First-principles data

Task: estimate the HSE06+SOC result for Ag3InAl2Se6 (space group I-4).
Answer: undoped conductivity over relaxation time (900 K) 0.00011 ×10¹⁸ per Ω m s

Task: estimate the r²SCAN+SOC result for tetragonal CaAg2V4O12 (space group No. 125) (remark: The holes are so heavy that they may hop rather than move in bands, which the calculation assumes).
Answer: undoped conductivity over relaxation time (a, 900 K) 2.3e-05 ×10¹⁸ per Ω m s

Q: What does r²SCAN+SOC give for WMo2Te4Se2 (space group P3m1) (remark: The undoped crystal's own electrons and holes change the coefficient by 10 μV/K or more up to 10¹⁹ per cm³ at 600 K and up to 10²⁰ at 900 K, and the second set's often at heavier doping and lower temperature too. Those values, of which some even have their sign reversed, hang on the gap, and on giving electrons and holes the same relaxation time. r2SCAN usually makes a gap too narrow. HSE06 gives these bands a gap of 0.71 eV)?
A: The undoped conductivity over relaxation time (c, 300 K) is 2.6e-07 ×10¹⁸ per Ω m s and the undoped conductivity over relaxation time (c, 900 K) is 0.0040 ×10¹⁸ per Ω m s.

Task: estimate the r²SCAN+SOC result for 6-MnP4 (remark: The undoped crystal's own electrons and holes change the coefficient by 10 μV/K or more up to 10¹⁸ per cm³ at 600 K and up to 10¹⁹ at 900 K, and the second set's often at heavier doping and lower temperature too. Those values hang on the gap, and on giving electrons and holes the same relaxation time. r2SCAN usually makes a gap too narrow).
Answer: undoped conductivity over relaxation time (best conducting, 300 K) 7.6e-06 ×10¹⁸ per Ω m s and undoped conductivity over relaxation time (second, 300 K) 5.5e-06 ×10¹⁸ per Ω m s